## WInO3 (space group Pm-3m, cubic)
PET-OMat-S (machine-learned potential) results
remark: without LO-TO splitting
highest zone-center phonon frequency: 497 cm-1

## CuSbSeTe (space group P3m1)
DFT (PBE) results
remark: without LO-TO splitting
highest zone-center phonon frequency: 181 cm-1